Ag₂BrICl₂ in P1 by PBEsol+D3(BJ) (remark: doubtful: it includes the strain energy of another functional's geometry) -> energy relative to the composition-weighted average of Ag₂BrCl₃ and Ag₂BrI₃ in their Pm forms -4.122 meV atom⁻¹
Ag₄Br₂I₅Cl in Cm by PBEsol+D3(BJ) (remark: doubtful: it includes the strain energy of another functional's geometry) -> energy relative to the composition-weighted average of Ag₂BrCl₃ and Ag₂BrI₃ in their Pm forms -0.065 meV atom⁻¹